Computed values

[HISS] CaY2ZrP4 (space group P2/m): density of states within about 0.4 eV of the Fermi level = 0.073 states/eV per atom